NaClO4·H2O (C2/c) was studied in r2SCAN, where its m_e* equals 0.60 mₑ. Within r2SCAN, Ra2(NO3)(OH)3 (P-62m) is found to have a m_e* of 7.60 mₑ. RuBi12O20 (I23) was studied in r2SCAN, where its m_e* equals 1.00 mₑ. CdSrP4O12 (P21/c) was studied in r2SCAN, where its m_e* equals 0.57 mₑ. AcAg2BS4 (I222) was studied in r2SCAN, where its m_e* equals 0.58 mₑ. Within r2SCAN+rVV10, SnBiAgS4 (Imma) is found to have a m_e* of 0.31 mₑ. Within r2SCAN, YGd7O12 (I212121) is found to have a m_e* of 0.64 mₑ. BeZnI4 (I222) was studied in r2SCAN+rVV10, where its m_e* equals 0.74 mₑ.